Cs2ZnGeTe4 (I-42m) was studied in vdW-DF-C09, where its mean electron mass equals 0.33 m_e. Within r2SCAN+D3(BJ)-ATM, ZnZrO3 (Pnma) is found to have a mean electron mass of 0.44 m_e. Mg4CdSSe4 (Imm2) was studied in PBEsol+D3(BJ), where its mean electron mass equals 0.18 m_e. Within r²SCAN, MgCd4S2Te3 (R3m) is found to have a mean electron mass of 0.13 m_e. YSc2GaN4 (Pm) was studied in LDA (remark: doubtful), where its mean electron mass equals 0.75 m_e. Within PBEsol, CsNaSe (P-6m2) is found to have a mean electron mass of 0.24 m_e. Zr2Pt2GaP (I-42d) was studied in r²SCAN (remark: doubtful), where its mean electron mass equals 0.86 m_e. Within HSE06, In2SnTe2S3 (P1) is found to have a mean electron mass of 0.26 m_e. Cs2CaThSe4 (P2/m) was studied in PBEsol, where its mean electron mass equals 0.60 m_e. Ag3C3N3TeS2 (Cm) was studied in LAK, where its mean electron mass equals 0.52 m_e. LiLuS2 (I4_1/amd) was studied in r²SCAN, where its mean electron mass equals 0.36 m_e. Within r²SCAN, Cs3NaW2O8 (P-3m1) (remark: doubtful) is found to have a mean electron mass of 0.53 m_e.